hybrid DFT (HSE06) run on monoclinic Sc3SiTe2 (C2/m) finished: theoretical band gap = 0.00 eV